Calculated properties

Crystal; Space group; System; Functional; Work function [eV]
hexagonal NbP; P-6m2; (11-20) facet, film thickness 8.2 Å; GGA-PBEsol; 4.10